Calculated properties

Formula & Space group & Case & Method & Remark & Result \\
\hline
Pt2InSn2 & P63/mmc & (0001) surface & RPBE & - & DFT-RPBE adsorption energy E$_{ads}$ of H 0.16 eV \\
tetragonal FePdSb (iron palladium antimonide) & P4/nmm & (001) surface plane & RPBE & - & DFT-RPBE adsorption energy E$_{ads}$ of H 0.55 eV; RPBE-calculated adsorption energy E$_{ads}$ for CO -0.54 eV; ΔE_H* − ΔE_CO* from RPBE 1.09 eV \\
monoclinic Ni$_{2}$FeSe$_{4}$ (nickel iron selenide) & C2/m & (31$\bar{1}$) surface plane & RPBE & - & DFT-RPBE adsorption energy E$_{ads}$ of H 0.24 eV \\
Heusler Rh$_{2}$MnGe & Fm$\bar{3}$m & (110) surface plane & RPBE & - & DFT-RPBE adsorption energy E$_{ads}$ of H -0.52 eV; RPBE-calculated adsorption energy E$_{ads}$ for CH$_{3}$ 0.89 eV; ΔE_H* − ΔE_CH$_{3}$* from RPBE -1.41 eV \\
Fe2PdCuSb2 & Pmma & (001) surface & RPBE & - & DFT-RPBE adsorption energy E$_{ads}$ of H 0.66 eV; RPBE-calculated adsorption energy E$_{ads}$ for CO -0.37 eV; ΔE_H* − ΔE_CO* from RPBE 1.04 eV \\
hexagonal Cu-Ga compound Cu$_{3}$Ga & P6$_{3}$/mmc & (10$\bar{1}$0) surface plane & RPBE & relaxed again to a volume 8% larger than its try's & DFT-RPBE adsorption energy E$_{ads}$ of H -0.03 eV; RPBE-calculated adsorption energy E$_{ads}$ for CH$_{3}$ 1.09 eV; ΔE_H* − ΔE_CH$_{3}$* from RPBE -1.12 eV \\
potarite (PdHg) & P4/mmm & (101) surface & RPBE & - & DFT-RPBE adsorption energy E$_{ads}$ of H 0.06 eV; RPBE-calculated adsorption energy E$_{ads}$ for CO -0.69 eV; ΔE_H* − ΔE_CO* from RPBE 0.74 eV \\
hexagonal LaPdP (lanthanum palladium phosphide) & P6$_{3}$/mmc & (10$\bar{1}$2) surface plane & RPBE & - & DFT-RPBE adsorption energy E$_{ads}$ of H -0.50 eV; DFT-RPBE adsorption energy E$_{ads}$ of Cl -2.24 eV; ΔE_H* − ΔE_Cl* (RPBE) 1.74 eV \\
ZrCuGe2 & P4/nmm & (112) surface & RPBE & - & DFT-RPBE adsorption energy E$_{ads}$ of H -0.45 eV; RPBE-calculated adsorption energy E$_{ads}$ for CH$_{3}$ 0.75 eV; ΔE_H* − ΔE_CH$_{3}$* from RPBE -1.20 eV \\
trigonal Rh$_{3}$Zn$_{2}$Ge (rhodium zinc germanide) & P$\bar{3}$m1 & (10$\bar{1}$2) surface plane & RPBE & - & DFT-RPBE adsorption energy E$_{ads}$ of H -0.30 eV; RPBE-calculated adsorption energy E$_{ads}$ for CH$_{3}$ 1.04 eV; ΔE_H* − ΔE_CH$_{3}$* from RPBE -1.34 eV \\
orthorhombic Cu-Ga-Al compound Cu$_{6}$GaAl & Pmm2 & (010) surface plane & RPBE & - & DFT-RPBE adsorption energy E$_{ads}$ of H -0.16 eV; RPBE-calculated adsorption energy E$_{ads}$ for CH$_{3}$ 1.07 eV; ΔE_H* − ΔE_CH$_{3}$* from RPBE -1.22 eV \\
Nd2NiSb2 & P-4m2 & (001) surface & RPBE & - & DFT-RPBE adsorption energy E$_{ads}$ of H 0.72 eV; RPBE-calculated adsorption energy E$_{ads}$ for CH$_{3}$ 1.42 eV; ΔE_H* − ΔE_CH$_{3}$* from RPBE -0.70 eV \\
tetragonal U$_{2}$SbAs$_{3}$ & P$\bar{4}$m2 & (001) surface plane & RPBE & - & DFT-RPBE adsorption energy E$_{ads}$ of H 0.26 eV; RPBE-calculated adsorption energy E$_{ads}$ for CO -0.54 eV; ΔE_H* − ΔE_CO* from RPBE 0.80 eV \\
Mg2Hf3Pd2 & I4/mmm & (001) surface & RPBE & - & DFT-RPBE adsorption energy E$_{ads}$ of H -0.10 eV; RPBE-calculated adsorption energy E$_{ads}$ for CO -0.54 eV; ΔE_H* − ΔE_CO* from RPBE 0.44 eV \\
tetragonal TaPt$_{5}$Si (tantalum platinum silicide) & P4/mmm & (112) surface plane & RPBE & - & DFT-RPBE adsorption energy E$_{ads}$ of H -0.32 eV; RPBE-calculated adsorption energy E$_{ads}$ for CO -1.14 eV; ΔE_H* − ΔE_CO* from RPBE 0.82 eV \\
antiperovskite Mn$_{3}$RhN & - & (100) surface plane & RPBE & - & DFT-RPBE adsorption energy E$_{ads}$ of H -0.52 eV; DFT-RPBE adsorption energy E$_{ads}$ of N -0.49 eV; ΔE_H* − ΔE_N* (RPBE) -0.03 eV \\
cubic Nb$_{3}$Sb (niobium antimonide) & Pm$\bar{3}$n & (100) surface plane & RPBE & - & DFT-RPBE adsorption energy E$_{ads}$ of H -0.79 eV \\
monoclinic Co-Ni-Ga compound Co$_{2}$NiGa$_{3}$ & P2$_{1}$/m & (010) surface plane & RPBE & - & DFT-RPBE adsorption energy E$_{ads}$ of H -0.22 eV; RPBE-calculated adsorption energy E$_{ads}$ for CH$_{3}$ 1.09 eV; ΔE_H* − ΔE_CH$_{3}$* from RPBE -1.31 eV \\
AuCu3-type UIr$_{3}$ & - & (111) surface plane & RPBE & - & DFT-RPBE adsorption energy E$_{ads}$ of H -0.44 eV; RPBE-calculated adsorption energy E$_{ads}$ for CO -1.55 eV; ΔE_H* − ΔE_CO* from RPBE 1.11 eV \\
tetragonal MnFeCo$_{4}$Ge$_{2}$ (manganese iron cobalt germanide) & P4/mmm & (112) surface plane & RPBE & - & DFT-RPBE adsorption energy E$_{ads}$ of H -0.60 eV; DFT-RPBE adsorption energy E$_{ads}$ of N -0.38 eV; ΔE_H* − ΔE_N* (RPBE) -0.22 eV \\
Heusler Ni$_{2}$MnSn & - & (210) surface plane & RPBE & - & DFT-RPBE adsorption energy E$_{ads}$ of H -0.49 eV \\
monoclinic Rh$_{3}$PbGe$_{2}$ (rhodium lead germanide) & P2$_{1}$/c & (100) surface plane & RPBE & - & DFT-RPBE adsorption energy E$_{ads}$ of H -0.16 eV; RPBE-calculated adsorption energy E$_{ads}$ for CH$_{3}$ 1.17 eV; ΔE_H* − ΔE_CH$_{3}$* from RPBE -1.33 eV \\
tetragonal HfSiAs & P4/nmm & (001) surface plane & RPBE & - & DFT-RPBE adsorption energy E$_{ads}$ of H -0.17 eV; RPBE-calculated adsorption energy E$_{ads}$ for OH 0.35 eV; ΔE_H* − ΔE_OH* from RPBE -0.53 eV \\
Mg2Pt2GeSi & P21/m & (100) surface & RPBE & - & DFT-RPBE adsorption energy E$_{ads}$ of H 0.14 eV; RPBE-calculated adsorption energy E$_{ads}$ for CH$_{3}$ 0.74 eV; ΔE_H* − ΔE_CH$_{3}$* from RPBE -0.60 eV \\